formula  case  method  remark  passivation reaction energy (negative if exothermic) exchanging atoms with orthorhombic S8 (Fermi level at mid-gap of Si0.5Ge0.5) [eV]  passivation reaction energy (negative if exothermic) from H2S, releasing H2 (Fermi level at mid-gap of Si0.5Ge0.5) [eV]
near-interface V_O–S complex for SiO2 on Si0.5Ge0.5(001) pseudomorphically strained to Si  Si0.5Ge0.5 side of interface 1, d = 0.3 Å  r²SCAN  one site in one model; not checked against measurements  -1.98  -1.69